Simulation summary

Na3ZnO(PO4) [Pna2_1] was studied in r2SCAN, where its crystal density equals 3.13 g cm⁻³, its signed distance to the hull of all other phases (positive above) equals 45 meV/atom and its cohesive energy equals 4.41 eV per atom.